Simulation summary

Within DFT-r2SCAN, ordered CaS$_{0.25}$Se$_{0.75}$ (No. 65) is found to have a calculated direct gap E$_{g}$,dir of 2.533 eV. Ca3Zn5O8 (P3m1) was studied in GW (G0W0 from HSE06), where its calculated direct gap E$_{g}$,dir equals 3.229 eV. AlGa$_{4}$InSb$_{6}$ (No. 156) (uniaxial [11-20] strain of -4.5%, laterally clamped) was studied in DFT-PBEsol, where its calculated band-gap energy equals 0.00 eV. Within DFT-HSE06, Ca$_{4}$O$_{5}$Zn (No. 79) is found to have a calculated band-gap energy of 4.87 eV.